Simulation summary

formula	system	method	remark	harmonic frequency [cm⁻¹]
α-cristobalite SiO2(101) slab bearing 4.9 single silanols (≡Si-OH) per square nanometer of surface	gain peak (mostly the C-H stretch of CH bonded to two C and Hf; the lower in wavenumber of 2 such) in the infrared difference spectrum (after less before, reacting groups only, field normal to the surface, 20 cm-1 line width) of the step O-H* + HfCp2Cl2 → O-Hf(C5H5)2Cl* + HCl, 1.6 nm² cell	r2SCAN+rVV10	such values missed their lab check in r2SCAN+rVV10; the product may have lower forms	3209